Ni2Al3 in P-3m1, K migration by the vacancy mechanism, on Al's site, paired with a vacancy of Al | RPBE on r2SCAN geometries (remark: not checked against measurements; the host rearranges differently round the pair and the lone vacancy) | solute-vacancy binding energy (positive if they attract) 3.37 eV
adsorbate-free Cu (100) facet, C atom (bonded to 3 H and C; one of 2 alike) of intact adsorbed Ru(EtCp)2, surface coverage 0.99 nm⁻² | RPBE ΔSCF on r2SCAN+rVV10 geometries (remark: not checked against measurements; partly dissociated, with a bond stretched by over 18%) | core-level C 1s binding-energy shift (relative to C bonded to 3 H and C in gaseous Ru(EtCp)2, after adding the adsorbate-free surface's work function) -0.65 eV
isolated slab with 6 metal-atom layers built from bulk P42/nmc ZrO2 in the (101) orientation, indexed on a 3.6 × 3.6 × 5.2 Å cell, with 2 H2O taken up on each face, doped with 1 Sr for Zr and 1 O vacancy per 45 Å² cell, dopants in the second cation layer | r2SCAN+rVV10 (remark: not checked against measurements; includes a lasting rearrangement of the host; sensitive to the arrangement of H; the k-mesh can miss a band edge) | ionisation energy (face near the dopants) 6.04 eV | ionisation energy (far face) 6.89 eV | electron affinity (face near the dopants) 1.98 eV | electron affinity (far face) 2.84 eV | calculated band gap (counting any surface states) 4.1 eV
diamond (carbon), substitutional Al impurity paired with a substitutional Mg impurity, charge 0, spin 1/2, about Cs symmetry, nucleus: C with 3 C at 1.50 to 1.53 Å and 1 Al at 1.93 Å, with the most spin, mean of 2 alike | r2SCAN on HSE06 geometries (remark: in a test radical the isotropic part was over 25% off the all-electron value) | isotropic ¹³C hyperfine coupling a 64.4 MHz | axial ¹³C hyperfine coupling b (A∥ = a + 2b) 25.7 MHz
Zn_4 cluster on H-terminated 4H-SiC(0001) (one H per top-layer Si atom), most stable flat-lying geometry | r2SCAN+rVV10 | shortest Zn-Zn distance within the cluster 2.63 Å | shortest distance to a surface H atom 2.71 Å | net Bader charge on the cluster 0.09 e | net Hirshfeld spin moment on the cluster 0.0 μB | adhesion energy against the free cluster frozen in this shape (positive if bound) 0.61 eV
reaction MoCp2Cl2* + O* → MoCpCl2* + cyclo[CH(O)CHCHCHCH]* on Mo(110) precovered with 9.1 O per nm², A = 1.75 nm² | optB88-vdW//rev-vdW-DF2 (remark: the same calculation in rev-vdW-DF2 missed its lab check on clean surfaces' barriers; the barrier may be far too high, as the path may not begin at the reactant's lowest pose; only an estimate, as no saddle converged) | activation barrier from the separately adsorbed reactants 1.08 eV
monoclinic gallium(III) oxide, Sr on the Ga site, 1×10²⁰ defects per cm³ on octahedral gallium sites, each of charge -1, ignoring scattering by free electrons and holes | r2SCAN + T-matrix and Boltzmann transport (remark: this method missed its lab check on dopants that give free carriers; the defect's scattering is probably a little low; the longest shear waves are probably too slow) | mean phonon-defect scattering rate (1 THz) 0.77 ns⁻¹
amorphous oxide of Ga and Zn in the atomic ratio 1:2, O atom (bonded to 1 Ga and 3 Zn at 1.88 to 2.09 Å), no defects, quench #3 | LAK on r2SCAN geometries (remark: such values missed their lab check; a learned potential made the glass) | quadrupole coupling C_Q of ¹⁷O -2.54 MHz